Calculated properties

tetragonal Sr3Ga2O6 [I4/mmm]
functional: derived from HSE06, and from the study of self-trapping (r²SCAN, with the carrier's self-interaction removed), with any spin-orbit correction
theoretical band gap, with any spin-orbit shift, less the depth of the self-trapped hole's level: 1.98 eV